Si2CSn (Fmm2), +3.6% biaxial strain in the (001) plane | PBEsol0 (remark: doubtful) | calculated bandgap energy 0.99 eV
Pt3Pd (Pm-3m) | BEEF-vdW | calculated bandgap energy 0.00 eV
MgTiAu2 (P63/mmc) | HSE06 | calculated bandgap energy 0.00 eV
TiPt2S3Se3 (Cm), -0.75% biaxial strain in the (001) plane | rVV10 | calculated bandgap energy 0.43 eV
BiMoN3 (Cmcm), -3% biaxial strain in the (001) plane, other dimensions held | r2SCAN | calculated bandgap energy 0.49 eV
ordered In0.25Al0.75N (Amm2), +3% biaxial strain in the (001) plane | HSE06 | calculated bandgap energy 3.14 eV
Mg2Cd2ZnSe5 (Imm2) | vdW-DF3-opt2 | calculated bandgap energy 1.14 eV
Rb4H4TeS3 (Cm) | HSE06 | calculated bandgap energy 2.17 eV
In2AlN2As (P3m1), on the lattice of In2AlN2P | HSE06 | calculated bandgap energy 0.00 eV
Ba2Sc2P2N (I4/mmm) | HISS | calculated bandgap energy 0.00 eV
TiOs2Ge (Fm-3m) | HSE06 (remark: doubtful) | calculated bandgap energy 0.62 eV
InMnVBr6 (P312) | HISS | calculated bandgap energy 0.00 eV
Sr2OTe (P4/nmm) | r2SCAN | calculated bandgap energy 2.40 eV
RbFeSe2 (C2/c) | r2SCAN+rVV10 | calculated bandgap energy 1.16 eV
NiCu4 (I4/m) | SCAN | calculated bandgap energy 0.00 eV; vs measured: Cu0.8Ni0.2 (alloy): band gap 0 eV (metallic, no gap)
ScAlTa2O8 (Cmmm) | rSCAN | calculated bandgap energy 2.89 eV
NbZr2 (P6/mmm) | PBEsol | calculated bandgap energy 0.00 eV
InAl4AsSb4 (R3m), -0.75% uniaxial strain along [11-20] | r2SCAN | calculated bandgap energy 0.27 eV
HgZnTe2 (I-42d) | HSE06 | calculated bandgap energy 0.95 eV
InAlSTe (Pm), +1% biaxial strain in the (001) plane | r2SCAN0 | calculated bandgap energy 2.11 eV
beta-SeO2, +1.6% biaxial strain in the (001) plane, other dimensions held | evGW@r2SCAN | calculated bandgap energy 6.24 eV
α-GeTe (R3m) | mBEEF | calculated bandgap energy 0.42 eV; vs measured: optical gap 0.8 eV (crystalline, approximate absorption edge, probably Burstein-shifted above the true gap)
Hf2WPt (Fm-3m) | AM05+SOC | calculated bandgap energy 0.00 eV
Ga2SbTe2Se2 (Cm) | MVS | calculated bandgap energy 0.00 eV
Ga3AlPAs3 (R3m), -1.2% biaxial strain in the (11-20) plane | DD-r2SCANH | calculated bandgap energy 1.94 eV
BaSrLaRuO6 (R3), -1.5% uniaxial strain along [11-20] | SCAN0 (remark: not the ground state) | calculated bandgap energy 3.62 eV
Ga5N2As2Sb (R3m) | HSE06 | calculated bandgap energy 0.00 eV
Cs4Cd2SnSi (Amm2), on the lattice of Cs4Zn2SnSi | LDA | calculated bandgap energy 0.24 eV
MnCuAl2 (P4/mmm) | r2SCAN | calculated bandgap energy 0.00 eV
MgCdZn2Te4 (I-42m) | HSE06 | calculated bandgap energy 2.18 eV
Sc2GaAlN4 (P2/m) | B3PW91 | calculated bandgap energy 2.61 eV
CdBe4S2Se3 (R3m) | HSE06 | calculated bandgap energy 3.15 eV